First-principles data

monoclinic zirconium oxide (P21/c), gallium-for-zirconium substitution adjacent to an oxygen-site vacancy, charge state -3, at the O site coordinated by 3 Zr at 2.05–2.16 Å by DFT (r2SCAN) (remark: such values missed their lab check, which had only other elements) => initial-state Zr 3d binding-energy shift from the perfect crystal (one atom 2.7 Å from the defect's centre) -0.86 eV, initial-state Zr 3d binding-energy shift from the perfect crystal (one atom 2.9 Å from the defect's centre) -1.00 eV, initial-state Zr 3d binding-energy shift from the perfect crystal (one atom 3.7 Å from the defect's centre) -0.80 eV